{"formula": "CdCuPd2", "sg": "Fm-3m, no. 225", "xc": "GGA-PBEsol", "remark": "without LO-TO splitting", "highest phonon wavenumber at q = 0 (without LO–TO splitting) [1/cm]": 201}
{"formula": "Al5As6In", "sg": "C222, no. 21", "xc": "GGA-PBEsol", "static refractive index n(0) averaged over directions": 3.195}
{"formula": "Al2Pd", "sg": "Fm-3m, no. 225", "xc": "r²SCAN", "formation energy [eV/atom]": -0.6}
{"formula": "Co4GaY", "sg": "F-43m, no. 216", "xc": "GGA-PBEsol", "remark": "without LO-TO splitting", "highest phonon wavenumber at q = 0 (without LO–TO splitting) [1/cm]": 323}
{"formula": "AlInN5Sc3", "sg": "R3m, no. 160", "xc": "PET-OMAD-S (machine-learned potential)", "bulk modulus K [GPa]": 200}
{"formula": "Pb2S5SeZn4", "sg": "R3m, no. 160", "xc": "vdW-DF-cx", "electron effective mass m* [m₀]": 0.72}
{"formula": "Ge3PbTi8", "sg": "Imm2, no. 44", "case": "at 5 GPa", "xc": "GGA-PBEsol", "V/N [Å³/atom]": 16}
{"formula": "AlHg2", "sg": "P21/m, no. 11", "case": "on the lattice of Ag2Al", "xc": "GGA-PBEsol", "computed band-gap energy [eV]": 0.0}
{"formula": "In2Rh2Sn", "sg": "P-3m1, no. 164", "case": "-3% biaxial strain in the (0001) plane", "xc": "DFT-LDA", "density of states within about 0.2 eV of the Fermi energy [states/eV per atom]": 0.417}
{"formula": "RbLi2Bi", "sg": "Pmmn", "xc": "r²SCAN", "frequency of the highest optical mode at Γ in the computed cell [1/cm]": 378.6}
{"formula": "AlNiSn", "sg": "F-43m, no. 216", "xc": "r2SCAN+rVV10", "density of states within about 0.2 eV of the Fermi energy [states/eV per atom]": 0.317, "average band velocity magnitude at EF [10⁵ m/s]": 10.02, "intraband plasma frequency ωp (isotropic average) [eV]": 7.242, "bulk resistivity × MFP, directional mean [10⁻¹⁶ Ω m²]": 9.803}
{"formula": "Ag2I6Pd", "sg": "P-31m, no. 162", "xc": "GGA-PBEsol", "formation energy [eV/atom]": -0.3}
{"formula": "CoLu6O12", "sg": "R-3, no. 148", "xc": "OFR2", "remark": "doubtful: it includes the strain energy of another functional's geometry", "formation energy [eV/atom]": -3.0}
{"formula": "BiSeCl", "sg": "P63mc", "xc": "GW (G₀W₀@PBEsol)", "computed lowest direct bandgap [eV]": 1.884}
{"formula": "FeHfRh2", "sg": "P4/mmm, no. 123", "xc": "GGA-PBEsol", "remark": "not the ground state", "net magnetization [μB per atom]": 0.8}
{"formula": "AsGaIn3P3", "sg": "Cm, no. 8", "xc": "r²SCAN", "formation energy [eV/atom]": -0.4}